According to B3LYP-D4/C-PCM, the third transition state for Si–O bond cleavage in SiF₃-OSiH₃ (SiO₂ cluster model) by H₃PO₄ in water (no further explicit waters, etchant at 1 mol/L, associative path; at this point: Si-O breaks) has a Si–O(leaving group) distance of 2.387 Å and an imaginary frequency magnitude of 48 cm⁻¹. According to B3LYP-D4/C-PCM, the first reaction intermediate formed when the HF₂⁻ ion cleaves the Si-O bond of SiF₃-OSiH₃ (a model cluster for SiO₂) in aqueous solution (no further explicit waters, etchant at 1 mol/L, associative path; at this point: adduct) has a Si–O(leaving group) distance of 1.680 Å. According to B3LYP-D4/C-PCM, the first transition state in the aqueous cleavage of the Si-O bond of Si(SiH3)3-OH (a cluster model of silicon) by water (3 further explicit waters, in pure water, associative path; at this point: Si-O forms and H transfer) has a Si–O(leaving group) distance of 1.795 Å, an imaginary frequency magnitude of 540 cm⁻¹, an interatomic distance r(Si-O) for the developing bond of 1.822 Å and an angle between the incoming and leaving groups at the reaction center of 87 degrees. At the B3LYP-D4/C-PCM level, the second transition state in the aqueous cleavage of the Si-O bond of SiF3-OTi(OH)3 (a cluster model of a silicate of Ti) by acid hydrolysis with H3O⁺ (3 further explicit waters, etchant at 1 mol/L, associative path; at this point: H transfer) shows a Si–O(leaving group) distance of 1.653 Å and an imaginary frequency magnitude of 724 cm⁻¹. At the B3LYP-D4/C-PCM level, the second intermediate in the aqueous cleavage of the Si-O bond of Si(OH)3-OB(OH)2 (a cluster model of borosilicate glass) by two HF (3 further explicit waters, etchant at 1 mol/L, its parts already together, associative path; at this point: adduct) shows a Si–O(leaving group) distance of 1.934 Å, a Si–F bond distance (new bond) of 1.686 Å and an angle θ between the newly formed bond and the bond to the leaving group (LG) of 179 degrees. According to B3LYP-D4/C-PCM, the second intermediate in the aqueous cleavage of the Si-O bond of Si(OH)3-OSn(OH)3 (a cluster model of a silicate of Sn) by water (3 further explicit waters, in pure water, associative path; at this point: adduct) has a Si–O(leaving group) distance of 1.871 Å. According to B3LYP-D4/C-PCM, the Si-O acid-hydrolysis TS2 of the SiO₂ cluster model SiF₃-OSiH₃ with H₃O⁺ in water (6 further explicit waters, etchant at 1 mol/L, associative path; at this point: H transfer) has a Si–O(leaving group) distance of 1.640 Å and an imaginary frequency magnitude of 268 cm⁻¹. According to B3LYP-D4/C-PCM, the second transition state in the aqueous cleavage of the Si-O bond of Si(NH2)3-OSiH3 (a cluster model of silicon oxynitride) by HF2⁻ with NH4⁺ (3 further explicit waters, etchant at 1 mol/L, its parts already together, associative path; at this point: H transfer) has a Si–O(leaving group) distance of 1.670 Å and an imaginary frequency magnitude of 1078 cm⁻¹. At the ωB97X-D3(BJ) level, the reaction of SiH₂ClOCH₃ with CH₃OH to form SiH₂(OCH₃)₂ and HCl in the gas phase shows a new Si–O bond length in the first product of 1.64 Å, a Mayer bond order between the newly bonded Si and O atoms in the first product of 1.16, a Hirshfeld charge of Si in the first product of 0.44 e, a d(H–Cl) of the new bond in the second product of 1.28 Å and a H-Cl Mayer BO (bond formed, product 2) of 0.99.